{"formula": "TlScSe4", "sg": "P4/nbm", "xc": "r2SCAN+rVV10", "hole mass (in the ab plane) [m_e]": 0.28}
{"formula": "La6Rh20P13", "sg": "P-3", "xc": "r²SCAN", "volume [Å³ per atom]": 16.0}
{"formula": "Ga4RhZn", "sg": "I4/mcm", "xc": "r²SCAN", "remark": "metallic, and in good metals electrons carry most of the heat", "bulk over shear modulus": 4.42, "longitudinal sound speed [km/s]": 4.14, "transverse sound speed [km/s]": 1.73, "mean sound speed [km/s]": 1.95, "Debye temperature [K]": 230, "minimum lattice thermal conductivity [W/(m K)]": 0.66}
{"formula": "CuIn2GeO6", "sg": "P1", "xc": "r²SCAN", "formation energy [eV per atom]": -1.55}